Calculated properties

r2SCAN+rVV10 run on HfP₂Se₇ in P1, triclinic finished: calculated band gap = 1.35 eV